Simulation summary

We ran r²SCANh on MnO (#36) (remark: doubtful: it relaxed to a cell whose proportions differ from the given one's by over 8%) and found that its maximum site-projected spin moment is 4.179 μB. As measured, MnO (Fm-3m) has an ordered moment of 4.892 μB (for Mn, bulk).

We ran optPBE-vdW on AuPdO2 (#194) and found that its calculated E_gap is 0.0 eV.

When Zn4SeTe3 (#160) is calculated with DFT (PBEsol), the electron effective mass is 0.09 m_0.

When CuPd (#123) (on the lattice of AuCu) is calculated with N12, the DOS within ~0.2 eV of E_F is 0.526 states/eV per atom and the mean Fermi speed is 5.642 10⁵ m/s.

We ran DFT-LDA on CdPb2I6 (#162) and found that its cell volume per atom is 38 A^3/atom.

When AgAuRb2Te2 (#12) (on the lattice of Rb2AuAgSe2) is calculated with DFT (PBEsol), the static dielectric constant κ is 8.

When AgPdSc2 (#123) is calculated with r²SCAN+rVV10, the cell volume per atom is 19 A^3/atom.

We ran HSE06+D3(BJ) on Sc2GeS4 (#166) and found that its cell volume per atom is 21 A^3/atom.

When CuSc2O (R3m) (+3% biaxial strain in the (0001) plane) is calculated with DFT (PBEsol), the DOS within ~0.2 eV of E_F is 0.728 states/eV per atom, the mean Fermi speed is 2.408 10⁵ m/s, the energy relative to the unstrained structure is 13.88 meV atom⁻¹ and the half-trace of the in-plane stress tensor (compression negative) is 5.051 GPa.

We ran r2SCAN meta-GGA on NiAs-type CuSn (+2% biaxial strain in the (0001) plane, other dimensions held) and found that its lowest zone-center optical phonon frequency (negative if imaginary) is 98.35 1/cm.

When Na2GeN2 (#139) (+0.75% biaxial strain in the (100) plane) is calculated with DFT (PBEsol) (remark: without LO-TO splitting), the highest Γ-point phonon frequency is 948 1/cm.

We ran EAM (force field) on W3Ta4 (#139) and found that its B_0 is 233 GPa.

When Hg2Cd3Se5 (#119) (+2% uniaxial strain along [100]) is calculated with BLYP, the cell volume per atom is 33 A^3/atom.

We ran r²SCAN+SOC on Pd2YLa (#225) (on the lattice of LaYAg2) and found that its DOS within ~0.2 eV of E_F is 0.683 states/eV per atom and its mean Fermi speed is 5.771 10⁵ m/s.

We ran DFT (PBEsol) on VZr2CN2 (#8) and found that its cell volume per atom is 11 A^3/atom.

When HfZr2O6 (Cm) is calculated with r2SCAN meta-GGA (remark: without LO-TO splitting), the highest Γ-point phonon frequency is 773 1/cm.